Calculated properties

r2SCAN meta-GGA gives strontium deposited on cadmium telluride (110) an interface energy of -3.60 J/m².